Computed values

With r2SCAN, we obtain for an O atom (neighbours Ga at 1.85 Å (which has 3 O), Ga at 1.86 Å (5 O), Zn at 2.00 Å (4 O); 2.99 Å from the defect) at an O vacancy (charge +1; the missing O was bonded to 1 In and 2 Ga; nearest metals Ga at 1.7 Å, In at 2.2 Å, Ga at 2.5 Å, Zn at 3.0 Å and Ga at 3.5 Å) in amorphous InGaZnO4 of low density (5.53 g/cm³) (remark: a learned potential made the glass; it may ionize in a larger cell; this form is never the stable one in HSE06) a net s spin on the atom (in its PAW sphere) of 0.005 electrons and a net p spin on the atom (in its PAW sphere) of 0.053 electrons.